Computed values

HBr-covered GaAs(110) (0.7 HBr/nm², initially bare), 1.35 nm² surface cell
functional: r²SCAN+rVV10
remark: from a provisional projection
ICOHP_avg,before of retained As–Ga back bonds for surface As that ends up bonded to 1 added H: -5.25 eV
⟨ICOHP⟩ of intact As–Ga backbonds, after modification, surface As with 1 added H: -4.80 eV